Formula & Space group & System & Functional & Remark & Result \\
\hline
ZrSiO4 & I41/amd & vacancy of O next to interstitial H, charge 0, spin 1/2, about Cs symmetry, nucleus: Si with 1 H at 1.47 Å and 3 O at 1.61 to 1.62 Å, 3.2 Å from the atom with the most spin & DD-PBE0 on HSE06 geometries & this charge is never the stable one & ∫(ρ↑ − ρ↓) dV over the atom's Voronoi cell 0.038 electrons \\
wurtzite AlN & #186 & H-Hf pair (H_i–Hf_Al), charge -1, spin 1/2, about C1 symmetry, nucleus: Al with 4 N at 1.88 to 1.90 Å, 3.2 Å from the atom with the most spin & HSE06 hybrid DFT & - & ∫(ρ↑ − ρ↓) dV over the atom's Voronoi cell 0.007 electrons; net s-electron spin within the atom's projector augmented-wave sphere 0.003 electrons; p-orbital spin population in the atom's PAW sphere 0.002 electrons; d-projected spin magnetization within the atom's PAW sphere 0.001 electrons \\
monoclinic HfO2 & #14 & Ti-C pair (Ti_Hf–C_O), charge +1, spin 1/2, on the O site with 3 Hf at a mean 2.08 Å, about C1 symmetry, nucleus: Hf with 7 O at 2.02 to 2.34 Å, 3.12 Å from the atom with the most spin & PBEsol on HSE06 geometries & this charge is never the stable one & ∫(ρ↑ − ρ↓) dV over the atom's Voronoi cell 0.018 electrons \\
diamond cubic Si & #227 & Ga-Au pair (Ga_Si–Au_Si), charge +1, spin 1/2, about Cs symmetry, nucleus: Si with 3 Si at 2.34 to 2.37 Å and 1 Ga at 2.39 Å, 6.12 Å from the atom with the most spin & PBEsol on HSE06 geometries & - & ∫(ρ↑ − ρ↓) dV over the atom's Voronoi cell 0.032 electrons \\
HfZrO4 & #7 & Mg-C pair (Mg_Hf–C_O), polar orthorhombic phase, Hf and Zr in alternate (001) planes, charge +1, spin 1/2, on the O site with 2 Hf and 1 Zr at a mean 2.11 Å, about C1 symmetry, nucleus: Hf with 6 O at 2.10 to 2.27 Å and 1 C at 2.26 Å, 2.26 Å from the atom with the most spin & PBEsol on HSE06 geometries & this charge is never the stable one & ∫(ρ↑ − ρ↓) dV over the atom's Voronoi cell 0.067 electrons \\
4H-SiC & #186 & pair made of vanadium incorporated on the Si sublattice and Cl incorporated on the C sublattice, 4H polytype, charge +2, spin 1, on the quasi-cubic site of C and the quasi-cubic site of Si, about C3v symmetry, nucleus: Si with 4 C at 1.85 to 1.93 Å, 2.68 Å from the atom with the most spin, mean of 3 alike & r²SCAN on HSE06 geometries & - & ∫(ρ↑ − ρ↓) dV over the atom's Voronoi cell 0.019 electrons \\
sinoite (Si2N2O) & - & Cr incorporated on the Si sublattice (Cr_Si), charge -2, spin 2, about C1 symmetry, nucleus: Si with 1 O at 1.58 Å and 3 N at 1.74 to 1.75 Å, 2.98 Å from the atom with the most spin & r²SCAN on HSE06 geometries & - & ∫(ρ↑ − ρ↓) dV over the atom's Voronoi cell 0.017 electrons \\
zinc-blende GaP & - & Si-N pair (Si_Ga–N_P), charge 0, spin 1/2, about Cs symmetry, nucleus: Si with 1 N at 1.83 Å and 3 P at 2.32 to 2.33 Å, part of the defect and with the most spin & DD-PBE0 on HSE06 geometries & probably depends on the cell's size & ∫(ρ↑ − ρ↓) dV over the atom's Voronoi cell 0.107 electrons \\
ZB InP & - & vacancy-Sn pair (V_P–Sn_In), charge +1, spin 1/2, about Cs symmetry, nucleus: P with 3 In at 2.56 to 2.57 Å and 1 Sn at 2.61 Å, 4.91 Å from the atom with the most spin, mean of 2 alike & DD-PBE0 on HSE06 geometries & this charge is never the stable one & ∫(ρ↑ − ρ↓) dV over the atom's Voronoi cell 0.050 electrons \\
alpha-GaN & - & vacancy-Mn pair (V_N–Mn_Ga), charge 0, spin 5/2, about Cs symmetry, nucleus: Mn with 3 N at 2.06 Å, part of the defect and with the most spin & HSE06 hybrid DFT & - & ∫(ρ↑ − ρ↓) dV over the atom's Voronoi cell 4.581 electrons; net s-electron spin within the atom's projector augmented-wave sphere 0.034 electrons; p-orbital spin population in the atom's PAW sphere 0.072 electrons; d-projected spin magnetization within the atom's PAW sphere 4.256 electrons \\
α-Ge & - & vacancy-Bi pair (V_Ge–Bi_Ge), at the measured lattice, charge -2, spin 1/2, about Cs symmetry, nucleus: Ge with 4 Ge at 2.45 to 2.48 Å, 4.26 Å from the atom with the most spin, mean of 2 alike & r²SCAN on HSE06 geometries & probably depends on the cell's size; sensitive to the k-mesh & ∫(ρ↑ − ρ↓) dV over the atom's Voronoi cell 0.031 electrons \\
rutile TiO2 & - & Ag incorporated on the Ti sublattice (Ag_Ti), charge -2, spin 1/2, about C2h symmetry, nucleus: Ti with 6 O at 1.85 to 2.00 Å, 3.58 Å from the atom with the most spin, mean of 4 alike & r²SCAN on HSE06 geometries & - & ∫(ρ↑ − ρ↓) dV over the atom's Voronoi cell 0.007 electrons \\